CCu2V2 (R-3m, rhombohedral) by r²SCAN+D3(BJ)-ATM => density of states within about 0.2 eV of the Fermi level 0.738 states/eV per atom
AsLaS2 (Cm, monoclinic) by DFT-r2SCAN => formation energy -1.46 eV per atom
HfLaNi (P4/nmm, tetragonal) by DFT-HSE06 => density of states within about 0.2 eV of the Fermi level 0.665 states/eV per atom
K2CdTiO4 (I-4) by r²SCAN+D3(BJ)-ATM => lowest optical phonon at the zone centre (negative if imaginary) 81.94 cm⁻¹, mean electronic relative permittivity 3.169, long-wavelength refractive index (mean over directions) 1.780, birefringence (extraordinary less ordinary index) -0.049
Pt7Ni2 (P-31m), at 5 GPa by DFT-PBEsol => lowest optical phonon at the zone centre (negative if imaginary) 69.92 cm⁻¹
CsCl-type AlPd by DFT-r2SCAN => bulk modulus 174 GPa
I4MgV (R-3m, rhombohedral), uniaxial [11-20] strain of +3.6%, laterally clamped by rVV10 (remark: without LO-TO splitting) => highest zone-center phonon 258 cm⁻¹
As2Cd2GePSbSi (P1, triclinic) by DFT-HSE06 => calculated band gap 0.96 eV